Computed values

a single Au adatom on Al(111) under 1.5% of biaxial compression; transition-state theory on PBEsol with r2SCAN+rVV10's prefactor (remark: not checked against measurements; the prefactor is assumed, and may be tenfold off); adatom-surface atom exchange rate per path at 25 °C: 49 s⁻¹; adatom-surface atom exchange rate per path at 100 °C: 6200 s⁻¹; adatom-surface atom exchange rate per path at 250 °C: 1.5e+06 s⁻¹; adatom-surface atom exchange rate per path at 400 °C: 3.2e+07 s⁻¹
isolated Al_ad on Cu(110) (biaxial tension, ε = 3%); transition-state theory on RPBE with r2SCAN+rVV10's prefactor (remark: not checked against measurements; the adatom is metastable, as it's lower once it enters or rearranges the surface; the prefactor is assumed, and may be tenfold off; only a scale, as the barrier is under 3 kT); adatom-surface atom exchange rate per path at 400 °C: 2.5e+11 s⁻¹
single W adatom on a single pseudomorphic layer of Mo on Ta(110); transition-state theory on r2SCAN+rVV10 (remark: not checked against measurements; the added element's arrangement is assumed; the prefactor is assumed, and may be tenfold off); adatom-surface atom exchange rate per path at 25 °C: 4.4e-07 s⁻¹; adatom-surface atom exchange rate per path at 100 °C: 0.0021 s⁻¹; adatom-surface atom exchange rate per path at 250 °C: 32 s⁻¹; adatom-surface atom exchange rate per path at 400 °C: 6700 s⁻¹